First-principles data

1. AlN₄Sc₃ [R3̄m]: PBE lattice constant a 3.125 Å, lattice constant c 30.45 Å, density 4.213 g/cm³, mean distance to the nearest neighbour 2.194 Å, shortest distance between two atoms 2.132 Å
2. Hf₂N₄NbTa [P3m1], Zr_Ta defect, substituted fraction x = 1/4: PBE lattice constant a 3.074 Å, lattice constant c 11.02 Å, mean distance from the doped site to its 6 nearest neighbours 2.283 Å, change in volume per atom 0.752 %
3. CoCrS2Br2 [Pmm2]: rev-vdW-DF2 lattice constant a 3.448 Å, lattice constant b 4.570 Å, lattice constant c 7.922 Å, density 4.455 g/cm³, mean distance to the nearest neighbour 2.347 Å, mean spacing of the layers 7.922 Å
4. FeLa₂LiO₆ [R3̄]: r²SCAN lattice constant a 5.450 Å, lattice constant c 13.08 Å
5. ZnO (zinc oxide), (10-10) film, thickness: approx. 11 Å: PBE lattice constant a 3.281 Å, lattice constant b 5.294 Å, mean distance to the nearest neighbour 1.946 Å, height between the outermost atoms 9.521 Å
6. HfTiSn2S8 [P3m1], In substituting for Sn (site 1 of 2), 1 in 6: PBE+D3(BJ) lattice constant a 3.586 Å, lattice constant c 22.64 Å, mean distance from the doped site to its 6 nearest neighbours 2.600 Å, change in volume per atom -1.018 %
7. Al₂N₅Sc₃ [C2/m]: PBEsol lattice constant a 10.14 Å, lattice constant b 3.065 Å, lattice constant c 7.482 Å
8. GaSb₃Se₂Te₄ [Cm]: PBE+D3(BJ) lattice constant a 19.47 Å, lattice constant b 4.123 Å, lattice constant c 7.136 Å, density 6.438 g/cm³, mean distance to the nearest neighbour 2.855 Å, β of the conventional cell 96.61 °